Calculated properties

With vdW-DF3-opt1, we obtain for tetragonal Al2CuRh3 [P4/mmm] a near-Fermi-level density of states (DOS, window half-width ≈ 0.2 eV) of 0.509 states/eV per atom.

Calculations on stannite CdCu2SiTe4 [I-42m] (-3% axial strain along [100] at fixed cross-section) with PBEsol yield a strain energy of 6.063 meV atom⁻¹ and a tension-positive uniaxial stress of -2.410 GPa.

With PET-MAD-S 1.6 (machine-learned potential), we obtain for rhombohedral AsCaHZn [R-3m] a frequency of the lowest Γ-point optical mode (negative values denote imaginary frequencies) of 77.54 cm⁻¹.

With LDA, we obtain for Pb3ZnS4 [Amm2] (remark: doubtful: the gap is so narrow that the bands may be inverted) an orientationally averaged effective hole mass (harmonic average) of 0.201 m₀.

With PBEsol, we obtain for trigonal HfN3VZr [P3m1] (remark: not the ground state; doubtful) a resistivity–mean free path product in the basal plane of 7.789 10⁻¹⁶ Ω m², a ρ_0 × λ (∥ c) of 10.06 10⁻¹⁶ Ω m², a Hill-averaged Poisson ratio of 0.258, a polycrystalline longitudinal elastic wave velocity v_l of 7.249 km s⁻¹, an aggregate shear-wave velocity V_S of 4.140 km s⁻¹ and a Debye temperature from elastic constants of 624.1 K.

As measured, NbTe2 (C2/m) has a band gap of 0 eV (a metal, no gap). With HISS, we obtain for 1T-niobium(IV) telluride a computed E_gap of 0.00 eV.

Calculations on CuSbTe2 [Pnma] with HSE06 yield a computed E_gap of 0.84 eV.

With HISS, we obtain for tetragonal BaCuGeSn2 [I4mm] an incompressibility of 57 GPa.